Calculated properties

## N_O defect in a-In-Ga-O (In/Ga = 2/1), where the host O had one 1.85 Å bond to Ga and two bonds to In of 2.07 and 2.11 Å
DFT-HSE06 results
remark: a learned potential made the glass; not checked against measurements, and a related check on crystals missed; a single hole may be bound too weakly; one site in one model; may include the glass's own relaxation
donor ionization energy (0/+): 1.17 eV
E_CBM - E(-/0): 0.53 eV
E(0/+) - E_VBM: 1.34 eV
acceptor ionization energy (-/0): 1.99 eV

## gaseous TaCl4(OiPr)
PBE0-D3(BJ) results
shortest Ta–Cl bond distance between the central atom and a ligand: 2.291 Å
longest Ta-Cl bond length, centre to ligand: 2.344 Å
d(Ta-O), centre to ligand: 1.809 Å
IAO net atomic charge on the central tantalum atom: 1.44 e
QTAIM atomic charge q(Ta) at the central atom: 2.71 e

## A15 GaMo3 (No. 223), r2SCAN-optimized geometry
r²SCAN + SOC results
ρ₀λ figure of merit in the constant-mean-free-path approximation: 13.3 ×10⁻¹⁶ Ω m²

## gas-phase reaction AsH2(vinyl) → AsH2 + vinyl
a collision-limit estimate on CCSD(T)//PBE0-D3(BJ) results
remark: not checked against measurements
log10 of the upper-bound first-order rate constant (s⁻¹) in the high-pressure limit at 200 °C: -14.3
log10 of the upper-bound first-order rate constant (s⁻¹) in the high-pressure limit at 300 °C: -8.6
log10 of the upper-bound first-order rate constant (s⁻¹) in the high-pressure limit at 400 °C: -4.6

## Cu(111) carrying one adatom, reaction CuCl(PMe3)* → CuCl(PMe3)(g) at the added Cu atom (originally bonded to 3 Cu), A = 1.37 nm² per surface cell
rev-vdW-DF2//r²SCAN+rVV10 results
remark: not checked against measurements
etch product desorption energy: 1.66 eV

## anion dissociation (CFClBr⁻ → CFBr⁻ + Cl, gas phase)
ωB97M-V//ωB97X-D3(BJ) results
remark: not checked against measurements
dissociation energy D_0: 3.50 eV

## one Mo atom on free-standing monolayer 1H-MoTe2 with one Mo vacancy, where it lands
r²SCAN+rVV10 results
net atomic charge of Mo from Bader analysis: 0.65 e
μ_Mo (Hirshfeld): 2.65 μ_B
total spin magnetic moment: 2 μ_B
shortest Mo-Te distance: 2.57 Å

## Y-O bond breaking by HF(aq) in Y2O3 modeled as an Y(OH)F(H2O)-OY(OH)2(H2O) cluster, 3 additional explicit waters, etchant concentration 1 mol/L, via initial coordination of the entering group to the metal
ωB97M-V/C-PCM//B3LYP-D4 results
remark: this method missed its lab check; another path, with a much lower barrier, may be taken instead; the metal has fewer neighbors than in many solids, so may react far more easily than its film; the metal may hold too few waters; ωB97M-V's barriers on metals are below measured ones; forms with a further bridge, which can be much lower, were left out
effective activation Gibbs energy at 25 °C (maximum rise above the lowest preceding minimum, reactants included): 72.5 kJ mol⁻¹
log10 of the Eyring rate constant per bond (s⁻¹) at 25 °C and 1 M etchant: 0.1

## CH3CCH2(ads) → CH3CCH(ads) + H(ads) on Al-terminated γ-TiAl(110)
harmonic transition-state theory on rev-vdW-DF2 results
remark: this method missed its lab check on barriers
log10 of the rate constant of the forward reaction in s⁻¹ at 200 °C: 11.4
log10 of the rate constant of the forward reaction in s⁻¹ at 300 °C: 11.7
log10 of the rate constant of the forward reaction in s⁻¹ at 400 °C: 12.0
log10 kb (s⁻¹ per site, unit coverages) at 300 °C: 4.2

## monoclinic HfO2 (No. 14), O-site Se, on O bonded to 3 Hf at 2.08 Å on average, magnetization 1 μB per cell at charge +1 and 0 μB per cell at charge 0
DFT-r2SCAN results
remark: it has rearranged away from the named sites; one charge is never the lowest (negative U); such barriers missed their lab check, and real ones can be far lower
Marcus electron-capture barrier, q = +1: 1.32 eV

## rock-salt MgO with 2 Ca for Mg in 16 formula units, one quasi-random cell, stress-free, space group Fmmm, pseudocubic axes a ≤ b ≤ c, single domain at 0 K and fixed strain
r²SCAN+rVV10 with PBEsol's Born charges and ε∞ results
remark: not checked against measurements; r2SCAN+rVV10 misses the rise in permittivity seen in real (Be,Mg)O films
dielectric constant along c between fields of ±1 MV/cm: 11.6
P_ind along c (E = 1 MV/cm): 0.94 μC/cm2
dielectric energy density at an applied field of 1 MV/cm in the c direction: 0.47 J/cm³

## gas-phase dissociative ionization e⁻ + MoCpBr → MoBr⁺ + Cp + 2 e⁻
ωB97M-V//ωB97X-D3(BJ) results
remark: not checked against measurements; unsure, as CCSD(T) disagrees
reaction threshold energy from thermochemistry at 0 K: 11.73 eV